Calculated properties

compound & symmetry & functional & remark & ΔE$_{mix}$ vs. Cmc21 Ge$_2$As$_2$O and Cmc21 Ti$_2$As$_2$O [meV per atom] \\
\hline
TiGe3As4O2 & P1 & MACE-MPA-0 (machine-learned potential) & doubtful: the cell and its end members may not have kept one structure & 39.25 \\